Within OFR2, AlLaSiO5 (C2/c) is found to have a calculated bandgap of 5.03 eV.